DFT results

According to r2SCAN, the (100) surface of BAl2P2As (space group Imm2) (3.7 Å film) has a mean distance to the nearest neighbour of 2.055 Å, a distance between the film's outermost nuclei of 2.298 Å and a shortest distance between two atoms of 1.923 Å. At the PBEsol level, the (110) surface of cubic SrF2 (space group Fm-3m) (4.1 Å film) shows a theoretical band gap of 5.92 eV. According to LDA, a neutral Al-site vacancy (4-fold site) in GaAl2B3N6 (space group #8) (36-atom supercell, elemental reference states) (remark: doubtful: it includes the strain energy of another functional's geometry) has a formation energy of 6.20 eV. At the PBE level, the (11-20) surface of SnSeTe (space group P3m1) (4.1 Å film) shows a density of states within about 0.2 eV of the Fermi level of 0.687 states/eV per atom. At the PBEsol level, a Ga-for-Si substitution (site 8 of 8) in GeSi2 (space group #8) (sublattice concentration 1/16) shows a theoretical widest gap near the Fermi level of 0.252 eV and a theoretical gap between filled and empty levels of 0.000 eV. According to PBEsol, Nb2CSb MAX phase has a density of states within about 0.2 eV of the Fermi level of 0.558 states/eV per atom. According to PBEsol, VMnC (space group #119) has a volume of 9.9 Å³/atom. At the PBEsol level, the (100) surface of HfZrAl6 (space group I4mm) (4.0 Å film) shows a work function of 4.07 eV. At the GFN1-xTB (tight binding) level, SnSi5C6 (space group #156) shows an elastic constant C13 of 82.82 GPa, an elastic constant C33 of 425.6 GPa and an elastic constant C44 of 96.19 GPa. According to PBE, Pb2TiSnO6 (space group #225) (remark: doubtful) has a hole mass (harmonic mean over directions) of 0.822 m_e. According to Stillinger-Weber (force field), Hg2ZnTe3 (space group #9) has an elastic Debye temperature of 155.6 K. At the PBE level, TaAs(100) (space group #109) (5.1 Å slab) (remark: doubtful: it includes the strain energy of another functional's geometry) shows a surface energy of 2.27 J/m2. At the PBE+D3(BJ) level, a sheet of W2S3Se (space group Pm) (2 layers) shows a theoretical band gap of 1.35 eV. According to rev-vdW-DF2, a sheet of WSSe (remark: doubtful) has an electron affinity of 3.35 eV. According to PBEsol, zinc-blende AlAs (space group F-43m) has a lattice constant a of 5.681 Å, a density of 3.691 g/cm³, a mean distance to the nearest neighbour of 2.460 Å and a shortest distance between two atoms of 2.460 Å. Measurements on it find a = 5.66 Å (298 K) and a density of 3.79 g/cm³ (298 K). According to PBE, a neutral Co-on-Ni antisite (site 1 of 2) in CoNiSi4 (space group Imma) (24-atom cell, from the pure elements) has a formation energy of -0.24 eV. According to PBE, L11 PtPd has a density of states within about 0.2 eV of the Fermi level of 1.806 states/eV per atom and a mean Fermi velocity of 3.507 10⁵ m/s. At the MACE-MPA-0 (machine-learned potential) level, the (110) surface of CsCl-type RuSi (space group Pm-3m) (6.1 Å film) shows a surface energy of 1.81 J/m2. According to r2SCAN, ordered PdGe0.5Si0.5(100) (space group #31) (3.4 Å slab) has a work function of 4.81 eV. According to r2SCAN, NbSiC2 (space group R3m) has a density of states within about 0.4 eV of the Fermi level of 0.376 states/eV per atom. According to SevenNet-0+D3(BJ) (machine-learned potential), a two-dimensional structure of In6Se5S (space group #8) (1-layer-thick film) has a cleavage energy of 0.28 J/m2. At the rev-vdW-DF2 level, Bi substituting for Se in Hg3SeTe2 (space group P3m1) (1 in 4) (remark: doubtful: it includes the strain energy of another functional's geometry) shows a substitution energy of 1.15 eV. According to r2SCAN, a neutral O self-interstitial in ordered Hf0.5Zr0.5TaO4 (space group #6) (supercell of 24 atoms) has a density of states within about 0.4 eV of the Fermi level of 0.194 states/eV per atom. According to PBE, Ge3SnSi2N8 (space group Pm) has a density of 4.716 g/cm³, a mean distance to the nearest neighbour of 1.811 Å, a lattice constant a of 8.101 Å, a lattice constant b of 3.104 Å, a lattice constant c of 8.123 Å and a β of the conventional cell of 119.5 °. According to PBE, a Cu-for-Zn substitution in ScZnAlO4 (space group #160) (biaxially strained by -3% in the ordered crystal's own (0001) plane, 1 out of 4) (remark: doubtful: it includes the strain energy of another functional's geometry) has a substitution energy of 2.40 eV. At the RPBE+D3 level, a two-dimensional structure of ordered Cd0.5Zn0.5Cl2 (space group #12) (3L) shows a theoretical smallest direct gap of 4.032 eV. According to PBEsol, ordered Mg0.25Cd0.75F2 (space group #221) has a density of 5.757 g/cm³, a mean distance to the nearest neighbour of 2.231 Å, a lattice constant a of 5.291 Å, a mean distance from Cd to its 8 nearest neighbours of 2.323 Å and a mean distance from Mg to its 8 nearest neighbours of 2.200 Å. According to PET-OMat-S (machine-learned potential), ZrSiC2(11-20) (space group #160) (9.9 Å slab) has a surface energy of 1.00 J/m2. At the PBE level, ordered ZnS0.75Se0.25(010) (space group #8) (3.9 Å slab) shows a mean distance to the nearest neighbour of 2.286 Å, a distance between the film's outermost nuclei of 2.675 Å and a shortest distance between two atoms of 2.267 Å. According to PBE, a neutral O-site vacancy (site 2 of 3) in ordered Sn0.75Ge0.25O2 (space group #71) (supercell of 24 atoms) has a mean outward shift of the defect site's first shell of neighbours of -0.013 Å and a largest shift of a host atom of 0.193 Å. According to r2SCAN, Sb6SeTe8 (space group #1) has a theoretical gap between filled and empty levels of 0.105 eV. According to vdW-DF-cx, ordered Hf0.5Ti0.5N (space group #123) has a density of states within about 0.4 eV of the Fermi level of 0.383 states/eV per atom.